Simulation summary

Formula, System, Method, Remark, Long-range migration barrier from the deepest site (charge +1) [eV]
a-In-Ga-Mg-O (In:Ga:Mg = 1:1:1) containing an H_i defect, "154-atom supercell, sample 6", HSE06, "a learned potential made the glass; the activation energy is too high, to judge by measurements on In-Ga-Zn oxides", 1.32
"H_i defect in amorphous Sn-Zn oxide, cation ratio Sn:Zn = 1:1", "155-atom supercell, sample 4", DD-PBE0, "a learned potential made the glass; the activation energy is too high, to judge by measurements on In-Ga-Zn oxides", 1.32
a-In-Hf-Zn-O (In:Hf:Zn = 3:1:2) containing an H_i defect, "145-atom supercell, sample 6", HSE06 (relaxed in HSE06), "a learned potential made the glass; the activation energy is too high, to judge by measurements on In-Ga-Zn oxides; corrected for the glass's own relaxation", 1.70
"H_i defect in amorphous In-Ti oxide, cation ratio In:Ti = 5:1", "155-atom supercell, sample 6", HSE06 (relaxed in HSE06), "a learned potential made the glass; the activation energy is too high, to judge by measurements on In-Ga-Zn oxides", 1.42
interstitial H in amorphous In-Mg oxide (In:Mg = 5:1), 145-atom sample no. 1, DD-PBE0, "a learned potential made the glass; the activation energy is too high, to judge by measurements on In-Ga-Zn oxides", 1.33
interstitial H in amorphous SnO2, 156-atom sample no. 3, HSE06 (relaxed in HSE06), "a learned potential made the glass; the activation energy is too high, to judge by measurements on In-Ga-Zn oxides", 1.21